DFT (PBEsol) run on D019 WIr3 (P63/mmc), Pd substituting for W, 1 in 6 finished: substitution energy = 1.97 eV
PET-OMat-S (machine-learned potential) run on Pb4CdTe5 (C2/m), Al substituting for Pb (site 2 of 2), 1 in 12 finished: substitution energy = 0.39 eV
DFT (PBEsol) run on monoclinic Cd2MnSbO6 (C2/m), Zn_{Cd}, sublattice concentration 1/8 (remark: not the ground state) finished: substitution energy = -0.27 eV
OFR2 run on MoAl5 (R-3c), In substituting for Mo, 1 in 8 (remark: doubtful: it includes the strain energy of another functional's geometry) finished: substitution energy = 3.70 eV